First-principles data

SrMgPt4Sn2 (R-3m, rhombohedral), uniaxial strain ε = +1% along [0001] by PBEsol -> density of states within about 0.2 eV of the Fermi energy 0.350 states/eV per atom
Ag8Cu (P-3m1, trigonal) by SevenNet-l3i5 (machine-learned potential) -> wavenumber of the lowest-lying optical phonon at the Brillouin zone centre (negative if imaginary) 22.12 cm-1
Ni8B3C (P422, tetragonal), +2.4% equibiaxial strain in (110) by r²SCAN -> length of lattice vector a 4.902 Å, c lattice constant 4.372 Å, crystal density 8.131 g/cm^3, avg. NN distance rNN 2.096 Å, shortest center-to-vertex distance in the B coordination polyhedron 2.072 Å, maximum distance from B to its first-shell neighbors 2.186 Å
TlPbBr3 (Pnma, orthorhombic) by HSE06 -> volume 35.0 Å³ per atom
ZrPt6Ag (Cmmm, orthorhombic), Cmmm ordered phase by EAM (force field) -> bulk modulus B0 192 GPa
MgCl2, 2D sheet, under an in-plane biaxial strain of +1% by WC -> E_vac − E_CBM 2.07 eV
Sr2CdSeO6 (Fm-3m, cubic) by BEEF-vdW -> bulk modulus B0 112 GPa
FrCrTe2 (R-3m, rhombohedral) by AM05+U -> largest atomic spin magnetic moment 3.506 μB
CaAuSb (P63mc, hexagonal) by WC (remark: doubtful: it relaxed to a cell whose proportions differ from the given one's by over 8%) -> density of states within about 0.2 eV of the Fermi energy 0.048 states/eV per atom
HfFeBC (P4/nmm) by PET-OMat-S (machine-learned potential) (remark: not the ground state) -> wavenumber of the lowest-lying optical phonon at the Brillouin zone centre (negative if imaginary) 114.8 cm-1
Pd5Cu2Sb (I4/mmm, tetragonal) by PBEsol -> bulk modulus B0 183 GPa
FrKMnF5 (Pmmm, orthorhombic), +1.8% shear, axes [001] and [100] by PBEsol -> theoretical energy band gap 1.05 eV
UPd2Si2 (I4/mmm, tetragonal) by r²SCAN -> power reflection coefficient at 589 nm 50.45 %, RI at 589 nm 2.549, imaginary refractive index (589 nm) 2.825, RI at 193 nm 2.172, imaginary refractive index (193 nm) 2.027
PtV2S6 (C2/m, monoclinic), uniaxial strain ε = -1% along [010] by r2SCAN+D3(BJ) -> length of lattice vector a 11.71 Å, lattice constant b 3.037 Å, c lattice constant 9.649 Å, crystal density 5.233 g/cm^3, avg. NN distance rNN 2.341 Å, shortest center-to-vertex distance in the V coordination polyhedron 2.350 Å
ordered AlP0.5As0.5 (P-3m1, trigonal) by TPSS -> density of states within about 0.4 eV of the Fermi energy 0.181 states/eV per atom
V2TeSe6 (P-31m, trigonal) by BEEF-vdW -> density of states within about 0.2 eV of the Fermi energy 1.075 states/eV per atom, spin polarization P close to the Fermi level 91.67 %, largest atomic spin magnetic moment 1.409 μB
TiCoGe (P63mc) by r²SCAN -> density of states within about 0.2 eV of the Fermi energy 0.878 states/eV per atom, polycrystalline shear modulus in the Voigt-Reuss-Hill approximation 72.39 GPa, VRH-averaged elastic modulus E 189.4 GPa, relative total energy (P-62m phase taken as zero) 51.36 meV per atom, Poisson's ratio (Voigt–Reuss–Hill average) 0.308, longitudinal sound velocity vl (polycrystalline) 6.029 km/s
HfZrMo4O16 (Pm), +1.6% biaxial strain in the (001) plane, other dimensions held by HSE06 -> theoretical energy band gap 4.73 eV
TiVMo2N4 (P3m1, trigonal), same cell size and shape as ZrVMo2N4 by LDA -> theoretical energy band gap 0.00 eV
NpRu2Si2 (I4/mmm, tetragonal) by LDA -> formation energy from the elements -0.45 eV per atom
Ti2Pd2Co2ZnAl (P-4m2, tetragonal) by PBEsol+SOC -> density of states within about 0.2 eV of the Fermi energy 0.508 states/eV per atom
C15 HfFe2 by PET-OMat-S (machine-learned potential) -> longitudinal sound velocity vl (polycrystalline) 4.192 km/s, transverse acoustic velocity vT in polycrystalline form 2.397 km/s, Debye temperature derived from elastic moduli 329.3 K
C20H20S2 (P-1, triclinic), at p = 2 GPa by TASK -> theoretical energy band gap 3.11 eV
Mn6S4SeTe (Cm, monoclinic), uniaxial strain ε = +1% along [001] by HSE06 (remark: not the ground state) -> net magnetization 2.50 μ_B/atom